{"compound": "In5AlN2Sb4", "space_group": "Pm", "system": "point defect Ge_In (site 3 of 5), 10% Ge-doped", "method": "GGA-PBE", "electronic density of states near the Fermi level (within about 0.4 eV) [states/eV per atom]": 0.231}
{"compound": "body-centered cubic Li", "system": "point defect Zr_Li, 1-in-54 replacement", "method": "GGA-PBEsol", "electronic density of states near the Fermi level (within about 0.4 eV) [states/eV per atom]": 0.537}
{"compound": "MoN", "space_group": "P63/mmc", "system": "point defect Nb_Mo (site 2 of 2), 1-in-16 replacement", "method": "GGA-PBEsol", "electronic density of states near the Fermi level (within about 0.4 eV) [states/eV per atom]": 0.430}
{"compound": "Y3Sc2InP6", "space_group": "P3m1", "system": "point defect P_Y[0] (site 3 of 3), 48-atom supercell", "method": "r²SCAN+D3(BJ)-ATM", "electronic density of states near the Fermi level (within about 0.4 eV) [states/eV per atom]": 0.164}
{"compound": "Ti3CN2", "space_group": "P-3m1", "system": "point defect V_Ti[0] (next to 6 N), 24-atom supercell", "method": "r²SCAN", "electronic density of states near the Fermi level (within about 0.4 eV) [states/eV per atom]": 0.234}
{"compound": "NbTi3C4", "space_group": "R-3m", "method": "SCAN", "electronic density of states near the Fermi level (within about 0.4 eV) [states/eV per atom]": 0.227}
{"compound": "Pt", "space_group": "Cmcm", "method": "r²SCAN", "electronic density of states near the Fermi level (within about 0.4 eV) [states/eV per atom]": 1.483}
{"compound": "beta-Bi2Pd", "system": "point defect Sb_Bi, 1-in-18 doping, with -1.2% equibiaxial strain parallel to (001)", "method": "rev-vdW-DF2", "electronic density of states near the Fermi level (within about 0.4 eV) [states/eV per atom]": 0.391}
{"compound": "HfZrSe2Te2", "space_group": "P3m1", "system": "neutral Hf vacancy, 24-atom cell", "method": "PBE+D3(BJ)", "remark": "doubtful: the cell, or its vacuum, may be too small for this result", "electronic density of states near the Fermi level (within about 0.4 eV) [states/eV per atom]": 0.344}
{"compound": "Sn3Ge3Si2", "space_group": "Fmm2", "method": "GGA-PBEsol", "electronic density of states near the Fermi level (within about 0.4 eV) [states/eV per atom]": 0.049, "highest Γ-point phonon frequency of the simulation cell [cm^-1]": 353.0, "enthalpy of mixing ΔH_mix from the P-4m2 end members Ge3Si and Sn3Si [meV atom⁻¹]": 23.85}
{"compound": "TaSe2", "space_group": "P63/mmc", "method": "LDA", "remark": "doubtful", "electronic density of states near the Fermi level (within about 0.4 eV) [states/eV per atom]": 0.664}
{"compound": "TiCuAl4", "space_group": "P4/nmm", "system": "point defect Zr_Ti, 1-in-4 replacement", "method": "GGA-PBE", "electronic density of states near the Fermi level (within about 0.4 eV) [states/eV per atom]": 0.674}